Calculated properties

In6Te2SeS12 in #87 by HSE06 => formation energy referenced to the I4/m phases of In2TeS4 and In2SeS4 3.267 meV/atom